With DFT-HSE06, we obtain for Nb4Ag3 (P6/mmm) an energy of formation of 0.37 eV per atom.

Calculations on the monoclinic KAgInCl$_6$ (100) surface (#5) (13.8 Å film) with DFT-HSE06 yield an electron affinity of 6.75 eV.

With r²SCAN+SOC, we obtain for the trigonal TaMoAs$_2$ (10$\bar{1}$0) surface (#164) (5.7 Å film) a density of states within about 0.2 eV of the Fermi level of 0.764 states/eV per atom.

Calculations on the neutral Mg$_{\mathrm{Zn}}$ defect in rhombohedral Mg$_2$CoZn$_3$ (#166) (24-atom cell) with DFT-PBEsol yield a density of states within about 0.4 eV of the Fermi level of 0.468 states/eV per atom.

Calculations on kesterite-type Cu$_2$ZnGeTe$_4$ with r²SCAN+rVV10 yield a calculated widest gap near the Fermi level of 0.220 eV and a calculated gap between filled and empty levels of 0.039 eV.

With SevenNet-0 (machine-learned potential), we obtain for the monoclinic BiGaO$_3$ (001) surface (#14) (3.8 Å film) a surface energy of 0.33 J/m².

Calculations on GaAl3P2Sb2 (Cm) with PET-OMat-S (machine-learned potential) yield an energy of formation of -0.29 eV per atom.

Calculations on the (101) surface of SrNi2Ge2 (I4/mmm) (15.3 Å film) with DFT-HSE06 (remark: doubtful: it includes the strain energy of another functional's geometry) yield a surface energy of 0.95 J/m².

Calculations on the Pt$_{\mathrm{Co}}$ defect in tetragonal CaRuCoSi$_2$ (#119) (1 in 5) with r²SCAN-L yield a density of states within about 0.4 eV of the Fermi level of 0.459 states/eV per atom.

With DFT-PBEsol, we obtain for a film with its surfaces parallel to the (110) planes of TiNiCuAl (about 8 Å thick, with Pt for the outermost Al) a mean distance to the nearest neighbour of 2.480 Å, a height between the outermost atoms of 6.749 Å and a distance from a replaced site to the nearest atom of the rest of the film of 2.592 Å.

With PET-OMAD-S (machine-learned potential), we obtain for the P$_{\mathrm{Se}}$ defect (3-fold site) in tetragonal Co$_4$InSe$_8$ (#119) (1 in 16) a substitution energy of 0.48 eV.

Calculations on a neutral In vacancy (site 2 of 5) in In5Ga2P6As (P1) (28-atom cell, from the pure elements) with DFT-PBEsol yield a defect formation energy of 4.13 eV.

With DFT-HSE06, we obtain for the Fe$_{\mathrm{Mg}}$ defect in magnesium metasilicate ilmenite (1 in 8) (remark: doubtful) a calculated widest gap near the Fermi level of 3.997 eV. Measurements on undoped MgSiO3 (enstatite, Pbca) find a band gap of 8.8 eV (300 K, normal-incidence specular reflectance).

With OFR2, we obtain for the Cd$_{\mathrm{Nb}}$ defect (site 1 of 3) in tetragonal BaNb$_7$O$_9$ (#123) (1 in 14) (remark: doubtful: it includes the strain energy of another functional's geometry) a substitution energy of 2.85 eV.

Calculations on the Ag$_{\mathrm{Ta}}$ defect in monoclinic tantalum tetratelluride (#15) (1 in 6) with DFT-HSE06 yield a calculated widest gap near the Fermi level of 0.311 eV and a calculated gap between filled and empty levels of 0.311 eV. In experiments on undoped TaTe4 (phase not stated), the band gap is 0 eV (metallic, no gap).

With HSEsol+SOC, we obtain for the orthorhombic PtAg (010) surface (#59) (9.4 Å film) (remark: doubtful: it includes the strain energy of another functional's geometry) a surface energy of 1.27 J/m².

With r²SCAN+SOC, we obtain for the Hf$_{\mathrm{Sr}}$ defect (14-fold site) in orthorhombic Sr$_3$Pd (#63) (1 in 18) a density of states within about 0.4 eV of the Fermi level of 0.827 states/eV per atom.

Calculations on the tetragonal Ti$_4$Pd (001) surface (#139) (8.5 Å film) with DFT-PBEsol yield a surface energy of 1.80 J/m².

Calculations on the (11-20) surface of KCdSbCl6 (P312) (13.7 Å film) with MACE-MPA-0 (machine-learned potential) yield a surface energy of 0.10 J/m².

With DFT-PBEsol, we obtain for orthorhombic MnRh$_6$Al$_5$ (#65) a density of states within about 0.4 eV of the Fermi level of 0.257 states/eV per atom, a spin polarisation near the Fermi level of 15.85 %, a shear modulus (Hill average) of 111.9 GPa, a Young's modulus (Hill average) of 285.2 GPa, a largest spin moment on one atom of 3.662 μB and a Poisson's ratio (Hill average) of 0.275.

With DFT-r2SCAN, we obtain for triclinic ZnCdGe$_2$As$_4$ (#1) a volume of 23.9 Å³ per atom.

With DFT-r2SCAN, we obtain for cubic CaYAgAl (#216) an energy of formation of -0.32 eV per atom.

Calculations on tetragonal Y$_4$HfC$_5$ (#87) with DFT-r2SCAN yield a density of 6.371 g/cm³, a mean distance to the nearest neighbour of 2.396 Å, a lattice constant a of 7.897 Å, a lattice constant c of 4.967 Å and a mean distance from C to its 6 nearest neighbours of 2.496 Å.

With rVV10, we obtain for the Bi$_{\mathrm{Sb}}$ defect (next to 6 Te) in monoclinic Sb$_4$S$_3$SeTe$_2$ (#8) (1 in 12) a substitution energy of -0.18 eV.